DFT results

Within rVV10, GeSc2Te4 in R3m, No. 160 is found to have a density of 5.276 g/cm3, a mean nearest-neighbor separation of 2.880 angstrom, a lattice parameter a of 4.140 angstrom, a c-axis length of 42.80 angstrom and an average distance from the Sc site to its 6 nearest neighbors of 2.962 angstrom.
Within DFT-PBE, ScNbO4 in P-4m2 is found to have a density of 5.187 g/cm3, a mean nearest-neighbor separation of 2.009 angstrom, a lattice parameter a of 3.507 angstrom, a c-axis length of 5.255 angstrom and an average distance from the Sc site to its 4 nearest neighbors of 2.050 angstrom.
TiPd2NiSi4 in Pm, No. 6 was studied in DFT-PBEsol, where its density equals 6.350 g/cm3, its mean nearest-neighbor separation equals 2.405 angstrom, its lattice parameter a equals 8.275 angstrom, its lattice parameter b equals 3.288 angstrom, its c-axis length equals 8.361 angstrom and its cell angle beta (conventional cell) equals 97.04 degrees.
LaTaFe4Si4 in C2/m, No. 12 was studied in DFT-PBE, where its density equals 7.543 g/cm3, its mean nearest-neighbor separation equals 2.366 angstrom, its lattice parameter a equals 10.16 angstrom, its lattice parameter b equals 3.913 angstrom, its c-axis length equals 7.831 angstrom and its cell angle beta (conventional cell) equals 112.0 degrees.
CaBaTi2O6 in P4/mmm was studied in DFT-PBE, where its density equals 4.952 g/cm3, its mean nearest-neighbor separation equals 2.120 angstrom, its lattice parameter a equals 3.958 angstrom, its c-axis length equals 7.901 angstrom and its average distance from the Ba site to its 12 nearest neighbors equals 2.850 angstrom.
Within PBE+D3(BJ), VMoSe4 in P-6m2 is found to have a density of 6.575 g/cm3, a mean nearest-neighbor separation of 2.503 angstrom, a lattice parameter a of 3.285 angstrom, a c-axis length of 12.51 angstrom and an average distance from the V site to its 6 nearest neighbors of 2.478 angstrom.
Within DFT-PBEsol, RuCo2Ni in P-6m2, No. 187 is found to have a density of 10.25 g/cm3, a mean nearest-neighbor separation of 2.461 angstrom, a lattice parameter a of 2.553 angstrom, a c-axis length of 7.967 angstrom and an average distance from the Ru site to its 12 nearest neighbors of 2.532 angstrom.
Cs2YAgF6 in Fm-3m, No. 225 (+4.5% equibiaxial strain in (110)) was studied in DFT-PBE, where its density equals 4.443 g/cm3, its mean nearest-neighbor separation equals 2.423 angstrom, its shortest Ag–neighbor distance in the first coordination shell equals 2.502 angstrom, its distance from silver to the furthest atom in its first coordination sphere equals 2.712 angstrom and its ε_⊥ (normal to the (110) plane) equals -4.628 %.
CoRu in P4/mmm, No. 123 was studied in DFT-PBEsol, where its density equals 11.33 g/cm3, its mean nearest-neighbor separation equals 2.547 angstrom, its lattice parameter a equals 2.555 angstrom, its c-axis length equals 3.591 angstrom and its average distance from the Co site to its 12 nearest neighbors equals 2.550 angstrom.
C2SiN4 in Cc, No. 9 was studied in DFT-PBE, where its density equals 3.386 g/cm3, its mean nearest-neighbor separation equals 1.450 angstrom, its lattice parameter a equals 5.935 angstrom, its lattice parameter b equals 8.762 angstrom, its c-axis length equals 4.879 angstrom and its cell angle beta (conventional cell) equals 123.3 degrees.
Within DFT-PBEsol, NbIr6Ge6 in P6/mmm, No. 191 is found to have a density of 13.92 g/cm3, a mean nearest-neighbor separation of 2.533 angstrom, a lattice parameter a of 5.422 angstrom, a c-axis length of 7.879 angstrom and an average distance from the Ir site to its 10 nearest neighbors of 2.650 angstrom.
Within DFT-PBEsol, PbSiC2 in P3m1, No. 156 is found to have a density of 7.685 g/cm3, a mean nearest-neighbor separation of 2.001 angstrom, a lattice parameter a of 3.385 angstrom, a c-axis length of 11.29 angstrom and an average distance from the Pb site to its 4 nearest neighbors of 2.196 angstrom.
Within DFT-r2SCAN, γ-Si3N4 in Fd-3m, No. 227 (-1.5% equibiaxial strain in (001)) is found to have a density of 4.114 g/cm3, a mean nearest-neighbor separation of 1.787 angstrom, a shortest Si–neighbor distance in the first coordination shell of 1.760 angstrom, a distance from silicon to the furthest atom in its first coordination sphere of 1.888 angstrom and an ε_⊥ (normal to the (001) plane) of 1.070 %. Experiment gives unstrained Si3N4 (γ, Fd-3m) a density of 4 g/cm³.
Within DFT-PBEsol, NiSiN2 in P3m1, No. 156 is found to have a density of 4.898 g/cm3, a mean nearest-neighbor separation of 1.778 angstrom, a lattice parameter a of 2.898 angstrom, a c-axis length of 5.350 angstrom and an average distance from the Ni site to its 4 nearest neighbors of 1.942 angstrom.
TaSi5C5Sn in P3, No. 143 was studied in DFT-PBE, where its density equals 5.567 g/cm3, its mean nearest-neighbor separation equals 1.996 angstrom, its lattice parameter a equals 5.817 angstrom, its c-axis length equals 5.091 angstrom and its average distance from the Ta site to its 4 nearest neighbors equals 2.511 angstrom.
Within DFT (LDA), RbCuPb2Cl6 in P4/mmm is found to have a density of 4.161 g/cm3, a mean nearest-neighbor separation of 2.872 angstrom, a lattice parameter a of 5.228 angstrom, a c-axis length of 11.33 angstrom and an average distance from the Cu site to its 12 nearest neighbors of 3.355 angstrom.
CuScAsCl in R3m, No. 160 was studied in PBE+D3(BJ), where its density equals 4.106 g/cm3, its mean nearest-neighbor separation equals 2.457 angstrom, its lattice parameter a equals 3.838 angstrom, its c-axis length equals 20.82 angstrom and its average distance from the Sc site to its 4 nearest neighbors equals 2.577 angstrom.
TaInF5 in Immm, No. 71 was studied in PBE+D3(BJ), where its density equals 4.599 g/cm3, its mean nearest-neighbor separation equals 2.025 angstrom, its lattice parameter a equals 4.007 angstrom and its average distance from the In site to its 2 nearest neighbors equals 2.004 angstrom.
Hf4CNS2 in P-31m, No. 162 was studied in DFT-PBE, where its density equals 11.39 g/cm3, its mean nearest-neighbor separation equals 2.365 angstrom, its lattice parameter a equals 5.819 angstrom and its c-axis length equals 11.99 angstrom.
MgPbZn3S5 in R3m was studied in DFT (LDA), where its density equals 4.527 g/cm3, its mean nearest-neighbor separation equals 2.365 angstrom, its lattice parameter a equals 3.840 angstrom, its c-axis length equals 50.66 angstrom and its average distance from the Pb site to its 4 nearest neighbors equals 2.779 angstrom.
Within DFT-PBEsol, LaRh2InSb in I4mm, No. 107 is found to have a density of 8.975 g/cm3, a mean nearest-neighbor separation of 2.738 angstrom, a lattice parameter a of 4.381 angstrom, a c-axis length of 11.21 angstrom and an average distance from the Sb site to its 5 nearest neighbors of 2.618 angstrom.
Au8SbAs3 in Amm2 was studied in DFT-PBE, where its density equals 13.21 g/cm3, its mean nearest-neighbor separation equals 2.700 angstrom, its lattice parameter a equals 4.231 angstrom, its lattice parameter b equals 8.318 angstrom, its c-axis length equals 13.73 angstrom and its mean first-shell distance ⟨R⟩ for the Au site equals 2.983 angstrom.
Nb6PtAl in Pm-3, No. 200 was studied in DFT-PBEsol, where its density equals 9.575 g/cm3, its mean nearest-neighbor separation equals 2.623 angstrom, its lattice parameter a equals 5.132 angstrom and its average distance from the Nb site to its 14 nearest neighbors equals 2.982 angstrom.
GeSe2 in P-3m1, No. 164 was studied in rev-vdW-DF2, where its density equals 5.560 g/cm3, its mean nearest-neighbor separation equals 2.589 angstrom, its lattice parameter a equals 3.625 angstrom, its c-axis length equals 6.053 angstrom and its shortest Ge nearest-neighbor distance equals 2.589 angstrom. Measurements on GeSe2 (amorphous) find a density of 4.22 g/cm³.
Within DFT-PBE, ordered Sn0.5Ge0.5C7 in Amm2, No. 38 is found to have a density of 4.959 g/cm3, a mean nearest-neighbor separation of 1.640 angstrom, a lattice parameter a of 5.570 angstrom, a lattice parameter b of 5.568 angstrom, a c-axis length of 7.763 angstrom and an average distance from the C site to its 4 nearest neighbors of 1.677 angstrom.
Within DFT-PBE, Hg2BeTe3 in Imm2 is found to have a density of 6.980 g/cm3, a mean nearest-neighbor separation of 2.601 angstrom, a lattice parameter a of 4.432 angstrom, a lattice parameter b of 13.31 angstrom, a c-axis length of 6.398 angstrom and an average distance from the Be site to its 4 nearest neighbors of 2.502 angstrom.
Within DFT-PBEsol, VWN2 in P-3m1, No. 164 is found to have a density of 11.81 g/cm3, a mean nearest-neighbor separation of 2.095 angstrom, a lattice parameter a of 2.787 angstrom, a c-axis length of 5.495 angstrom and an average distance from the W site to its 6 nearest neighbors of 2.159 angstrom.
Within DFT-PBEsol, Ba3Sn2Te7 in I4/mmm, No. 139 is found to have a density of 5.896 g/cm3, a mean nearest-neighbor separation of 3.014 angstrom, a lattice parameter a of 5.573 angstrom, a c-axis length of 27.97 angstrom and an average distance from the Sn site to its 6 nearest neighbors of 2.913 angstrom.
AlBiO4 in I-4, No. 82 was studied in DFT-PBEsol, where its density equals 4.257 g/cm3, its mean nearest-neighbor separation equals 1.804 angstrom, its lattice parameter a equals 5.528 angstrom, its c-axis length equals 7.658 angstrom and its shortest Bi nearest-neighbor distance equals 2.001 angstrom.
In3AlP2As2 in Pm was studied in DFT-PBEsol, where its density equals 4.771 g/cm3, its mean nearest-neighbor separation equals 2.502 angstrom, its lattice parameter a equals 7.186 angstrom, its lattice parameter b equals 4.154 angstrom, its c-axis length equals 7.209 angstrom and its cell angle beta (conventional cell) equals 109.4 degrees.
Within DFT-PBEsol, K6CSe in R-3m is found to have a density of 1.566 g/cm3, a mean nearest-neighbor separation of 3.048 angstrom, a lattice parameter a of 5.293 angstrom, a c-axis length of 42.68 angstrom and a mean first-shell distance ⟨R⟩ for the K site of 3.132 angstrom.
Within DFT-PBEsol, ordered HgS0.5Se0.5 in P3m1, No. 156 is found to have a density of 7.785 g/cm3, a mean nearest-neighbor separation of 2.581 angstrom, a lattice parameter a of 4.256 angstrom, a c-axis length of 6.966 angstrom and an average distance from the Hg site to its 4 nearest neighbors of 2.609 angstrom.